Calculated properties

We ran r2SCAN on Al1 Cd3 Sc4 (P4/mmm) and found that its Sc-3d N(EF) per eV per Sc atom is 1.22, its Cd-4d N(EF) per eV per Cd atom is 0.025 and its Al-3p N(EF) per eV per Al atom is 0.19.

When Rh3Sn (I4/mmm) is calculated with r2SCAN, the Rh-4d N(EF) per eV per Rh atom is 1.07, the Sn-5s N(EF) per eV per Sn atom is 0.042 and the Sn-5p N(EF) per eV per Sn atom is 0.15.

We ran r2SCAN on Ba5 Ga4 La3 O16 (P1) and found that its Ba-5d N(EF) per eV per Ba atom is 0.031, its La-5d N(EF) per eV per La atom is 0.023, its La-4f N(EF) per eV per La atom is 0.028, its Ga-4s N(EF) per eV per Ga atom is 0.001, its Ga-4p N(EF) per eV per Ga atom is 0.006 and its O-2p N(EF) per eV per O atom is 0.70.

When Co6Ga5Ge (Cmmm) is calculated with r2SCAN, the Co-3d N(EF) per eV per Co atom is 0.37, the Ga-4s N(EF) per eV per Ga atom is 0.014, the Ga-4p N(EF) per eV per Ga atom is 0.10, the Ge-4s N(EF) per eV per Ge atom is 0.023 and the Ge-4p N(EF) per eV per Ge atom is 0.12.

When Au1 In1 La3 Mg2 Pt2 (Amm2) is calculated with r2SCAN, the La-5d N(EF) per eV per La atom is 1.03, the La-4f N(EF) per eV per La atom is 0.14, the Pt-5d N(EF) per eV per Pt atom is 0.16, the Au-5d N(EF) per eV per Au atom is 0.064, the In-5s N(EF) per eV per In atom is 0.044 and the In-5p N(EF) per eV per In atom is 0.97.

We ran r2SCAN on Zr4PtCu (Cmmm) and found that its Zr-4d N(EF) per eV per Zr atom is 0.75, its Pt-5d N(EF) per eV per Pt atom is 0.53 and its Cu-3d N(EF) per eV per Cu atom is 0.12.

We ran r2SCAN on Hf2IrAu3 (P4mm) and found that its Hf-5d N(EF) per eV per Hf atom is 0.51, its Ir-5d N(EF) per eV per Ir atom is 0.74 and its Au-5d N(EF) per eV per Au atom is 0.040.

When Pd12 Pt6 Sn1 (R-3) is calculated with r2SCAN, the Pd-4d N(EF) per eV per Pd atom is 1.22, the Pt-5d N(EF) per eV per Pt atom is 1.76, the Sn-5s N(EF) per eV per Sn atom is 0.084 and the Sn-5p N(EF) per eV per Sn atom is 0.19.